Computed values

formula; case; functional; remark; Bader charge of O (ground state) [e]; Bader charge of O (with the core hole, counting its charge) [e]; adsorbate's gain of Bader electrons with the core hole (which overstates the charge transfer); range of the initial-state O 1s shifts over the like atoms (highest less lowest) [eV]
(0001) face of beta-Si₃N₄ bearing 6.0 NH₂ and 6.0 NH species per square nanometre; "O atom (in C3H9HfO3; bonded to C and Hf; one of 3 alike) of the adsorbed product of the step N-H* + Hf(OMe)4 → N-Hf(OMe)3* + MeOH, coverage 0.67 per nm²"; r2SCAN on r2SCAN+rVV10 geometries; the product may have lower forms; -1.24; -0.72; 0.19; 0.26